Simulation summary

With MVS, we obtain for CaLaTeSe in P4mm (periodic 2/2 multilayer) a calculated electronic band gap of 0.00 eV.
With r2SCAN+D3(BJ), we obtain for Ti2Mo2S5Se3 in Cm a ΔE_f of -1.06 eV/atom.